DFT results

PbB2Se4 (I422, no. 97), (100) face, thickness t = 3.7 Å / MACE-MPA-0 (machine-learned potential) / surface energy γ 0.3 J/m^2
ZnCoSrP (P4/nmm, no. 129), (101) face, thickness t = 3.5 Å / MACE-MPA-0 (machine-learned potential) / surface energy γ 0.9 J/m^2
Ag2Pd (Pnma, no. 62), (001) face, thickness t = 13.6 Å / EAM (force field) / surface energy γ 1.2 J/m^2
Au4In2Sb (R-3m), (0001) surface, 13.2 Å film / GGA-PBEsol / surface energy γ 1.1 J/m^2
TaNiSi (R-3m), (10-11) surface, 13.2 Å film / r2SCAN meta-GGA / surface energy γ 2.4 J/m^2
Rh2CaGe2 (P4/nmm, no. 129), (100) face, thickness t = 4.2 Å / GGA-PBEsol / surface energy γ 1.3 J/m^2
Sc4RuZnGa2 (R-3m), (10-10) surface, 4.0 Å film / r2SCAN meta-GGA / surface energy γ 1.6 J/m^2
Ti3C2N (Immm), (010) surface, 8.5 Å film / r²SCAN-L (remark: doubtful: it includes the strain energy of another functional's geometry) / surface energy γ 1.6 J/m^2
BiTlLiCs (R3m, no. 160), (11-20) face, thickness t = 9.8 Å / r2SCAN meta-GGA / surface energy γ 0.3 J/m^2
Ga5AgMg4 (P4/mmm, no. 123), (101) face, thickness t = 11.9 Å / HSE06 hybrid DFT (remark: doubtful: it includes the strain energy of another functional's geometry) / surface energy γ 0.7 J/m^2
LiNaTe (P4/nmm, no. 129), (100) face, thickness t = 9.0 Å / r²SCAN+rVV10 / surface energy γ 0.5 J/m^2
Sc3SiTe2 (C2/m, no. 12), (010) face, thickness t = 12.0 Å / HSE06 hybrid DFT (remark: doubtful: it includes the strain energy of another functional's geometry) / surface energy γ 1.4 J/m^2